Simulation summary

* o-HfO2 [Pca21, orthorhombic], Zr(Hf)-O(i) associate, charge +1, spin 1/2, about C1 symmetry, nucleus: O with 3 Hf at 2.06 to 2.15 Å, 2.54 Å from the atom with the most spin: r²SCAN on HSE06 geometries (remark: this charge is never the stable one; the electron may be partly the host's own; in a test radical the isotropic part was over 25% off the all-electron value) Fermi contact hyperfine coupling a_iso of ¹⁷O -10.7 MHz, ¹⁷O anisotropic HFCC A_aniso (A∥ = A_iso + 2A_aniso) -7.95 MHz
* CH2CH2OH adsorbed on Mo(110) precovered with 1.1 PhMe per nm², 1.75 nm² cell: optB88-vdW//rev-vdW-DF2 (remark: the same calculation in rev-vdW-DF2 missed its lab check on clean surfaces; the clean surface was searched harder than the layer; the clean surface's cell may differ in width) adsorption energy relative to that on the clean surface (positive = destabilized) 0.09 eV
* HfZrO4 [Pc], La on Hf's site next to interstitial H, polar orthorhombic phase, Hf and Zr in alternate (001) planes, charge -1, spin 1/2, about C1 symmetry, nucleus: H with 1 O at 1.02 Å, 1 Hf at 2.42 Å and 1 La at 2.46 Å, part of the defect, 2.63 Å from the atom with the most spin: HSE06 hybrid DFT (remark: this charge is never the stable one) smallest-magnitude principal value of the ¹H hyperfine tensor 2.13 MHz, ¹H principal hyperfine coupling constant (intermediate in magnitude) 4.74 MHz, ¹H principal hyperfine coupling constant (largest in magnitude) 61.6 MHz
* one Ni adatom on strained Cu(100) (εxx = εyy = +1.5%): DFT (PBEsol) (remark: not checked against measurements) adatom migration barrier for hopping in the most favourable direction 0.905 eV, exchange-mechanism migration barrier of the adatom at the surface 0.600 eV
* bare (0001)-oriented titanium surface, C atom (in C6H5CoO; bonded to O and Co, and to 3 Ti of the surface) of the adsorbed product of the step CoCp(CO)2 → Co(C5H5)(CO)* + CO*, coverage 0.84 per nm²: r²SCAN ΔSCF on r²SCAN+rVV10 geometries (remark: not checked against measurements; the product may have lower forms) C 1s binding energy plus the adsorbate-free surface's work function, minus the 1s binding energy of C bonded to O and Co in gas-phase CoCp(CO)2 -4.33 eV, initial-state part of the C 1s shift (relative to C bonded to O and Co in gaseous CoCp(CO)2, after adding the adsorbate-free surface's work function) -0.67 eV, final-state (screening) part of the C 1s shift (relative to C bonded to O and Co in gaseous CoCp(CO)2, after adding the adsorbate-free surface's work function) -3.66 eV
* amorphous SiO2 with 2.1 OSiMe3 and 2.1 OH per nm², C atom (in C5H10O2; bonded to 2 O and C, and to C of the surface) of reacted tBuCOOH (turned into C6H13O2 (with CH3 from the slab, on Si)), coverage 0.69 per nm²: r²SCAN ΔSCF on r²SCAN+rVV10 geometries (remark: its lab check passed, but had no case like this; one small patch, and a learned potential made the glass; the surface is metastable, as it has a lower form; other products may be lower) EB(C 1s) (adsorbate-free surface E_vac = 0, calibrated to one experimental line) 292.33 eV
* GaSb (space group F-43m) doped with Si to 1.1×10²¹ cm⁻³ (6.25% substitution of Sb), periodic array of neutral dopants, at the undoped r2SCAN+rVV10 lattice, no spin-orbit coupling: HSE06 on r²SCAN geometries (remark: not checked against measurements) VBM shift upon doping, with host-core alignment 0.105 eV, spectral weight retained by the valence band edge 99 %, Si share of the VB edge 2.6 %, energy shift of the bottom of the conduction band on doping, with the cores of the host atoms lined up 0.074 eV, unfolded spectral weight of the conduction band minimum 99 %, projection of the CBM state onto Si 2.5 %
* 2×1-reconstructed Ge(100) with OH and H sharing each dimer and no alternation of the OH side along the row, reaction O-H* + Ti(NMe2)4 → O-Ti(NMe2)3* + HNMe2 (first ligand exchange), 1.28 nm² cell: r²SCAN+rVV10 zero-point vibrational contribution to the activation energy out of the adsorbed precursor state -0.07 eV, zero-point vibrational contribution to the energy of the activated complex, relative to the separated reactants -0.06 eV, ΔE_ZPE of adsorption, prior to reaction 0.01 eV, ΔZPE of reaction (separated reactants → separated products) 0.03 eV
* amorphous ternary oxide containing indium and zinc in a mole ratio of 1 to 5, Zn atom (bonded to 5 O at 1.98 to 2.23 Å), defect-free, quenched sample 5: r2SCAN meta-GGA (remark: such values missed their lab check; a learned potential made the glass) C_Q(⁶⁷Zn) 13.5 MHz, ηQ 0.26
* hydroxylated α-Al2O3(0001) surface with 15.3 bridging OH groups per nm², F atom (in F4W; bonded to W; one of 4 alike) of the adsorbed product of the step O-H* + O-WF5* → (O)2WF4* + HF (earlier: WF6 binds at O-H and loses F as HF), coverage 0.73 per nm²: HSE06 ΔSCF on r²SCAN+rVV10 geometries (remark: its lab check passed, but had no case like this; the product may have lower forms) EB(F 1s) (adsorbate-free surface E_vac = 0, calibrated to one experimental line) 688.85 eV
* amorphous In-Zn oxide (In:Zn = 1:2), In atom (bonded to 5 O; to 6 O without the defect; 2.32 Å from the defect) at an O vacancy (charge +2; the missing O was bonded to 1 In and 3 Zn; nearest metals Zn at 1.9 Å, Zn at 2.3 Å, In at 2.3 Å, Zn at 2.6 Å and Zn at 2.9 Å): r2SCAN meta-GGA (remark: not checked against measurements; a learned potential made the glass; without the cell's charged background, about 0.2 eV higher per unit of positive charge; with the core hole its sign may differ) In 1s binding energy shift without final-state effects, relative to the In average in the defect-free film 0.25 eV, ΔEB(In 1s, initial state) with respect to the same site in the defect-free cell 0.05 eV
* amorphous Ga-Zn oxide (Ga:Zn = 5:1), O atom (bonded to 3 Ga; 3.17 Å from the defect) at an O vacancy holding one H (charge -1; as H on metal; the missing O was bonded to 3 Ga; nearest metals Ga at 1.8 Å, Ga at 1.8 Å, Ga at 1.9 Å, Zn at 3.6 Å and Ga at 3.6 Å): LAK on r²SCAN geometries (remark: such values missed their lab check; a learned potential made the glass; metals trap two of the electrons) oxygen-17 quadrupolar coupling C_Q 4.99 MHz
* lone Zn ad-atom on Al(110): transition-state theory on PBEsol with r²SCAN+rVV10's prefactor (remark: the same calculation in r2SCAN+rVV10 missed its lab check on barriers) hopping rate per path in the second easiest direction at 25 °C 1.5 s⁻¹, hopping rate per path in the second easiest direction at 100 °C 460 s⁻¹, hopping rate per path in the second easiest direction at 250 °C 310000 s⁻¹, hopping rate per path in the second easiest direction at 400 °C 1.2e+07 s⁻¹
* [Ti(NH2OH)(H2O)5]³⁺(aq), octahedral, doublet, ligand bound by 1 O on N, protonated at amine N; ligand, in any protonation state: hydroxylamine: B3LYP-D4/C-PCM with no outer waters O–H bond length for the most positively charged H 0.972 Å, zero-point energy correction 440.1 kJ mol⁻¹, coordination number of titanium 6
* monoclinic ZrO2 [P21/c, monoclinic], Mg(Zr)-Ta(Zr) associate, in its lowest form at each charge: HSE06 hybrid DFT (remark: the supercell may bias an open shell's anisotropy; not checked against measurements) ΔE_form at ε_vol = -1.5% (hydrostatic), q = -2, EF at VBM -18 meV, ΔE_form at ε_vol = +1.5% (hydrostatic), q = -2, EF at VBM 50 meV, formation energy at -2% (001) biaxial strain relative to the unstrained crystal, charge state -2, Fermi level at the valence band maximum 68 meV, formation energy at +2% (001) biaxial strain relative to the unstrained crystal, charge state -2, Fermi level at the valence band maximum -33 meV, ΔEf (q = -2, EF = E_VBM) at -1% strain under uniaxial stress along [100] 65 meV, ΔEf (q = -2, EF = E_VBM) at +1% strain under uniaxial stress along [100] -63 meV
* reactant complex of the gas-phase ligand exchange PtH(CH3)(cod) + BH3 → PtH2(cod) + BH2CH3, singlet; cod: 1,5-cyclooctadiene: ωB97M-V//ωB97X-D3(BJ) (remark: not checked against measurements) enthalpy at 298 K with respect to the infinitely separated reactants -109.0 kJ mol⁻¹